Computed values

binary-encounter-Bethe (BEB) theory on G0W0 levels//ωB97X-D3(BJ) gives gaseous IrO2H (name: hydridodioxoiridium) (remark: not checked against measurements) a maximum total electron ionization cross section σ_max of 8.53 Å² and an electron energy at the peak of the ionisation cross section of 88 eV.
binary-encounter-Bethe (BEB) theory on G0W0 levels//ωB97X-D3(BJ) gives gaseous TaCl3(OtBu) (name: (tert-butoxo)trichlorotantalum) (remark: not checked against measurements) a maximum total electron ionization cross section σ_max of 27.9 Å² and an electron energy at the peak of the ionisation cross section of 72 eV.